| Compound | Theory | Remark | ΔE_f [Ru(s), HF(g), PH₃(g), H₂(g) reference] [eV] |
|---|---|---|---|
| Ru(PF₃)₄ surface species on a RuAl(100) slab with aluminum termination | rev-vdW-DF2 | this method missed its lab check; some starts fell apart, so it may be short-lived | -9.58 |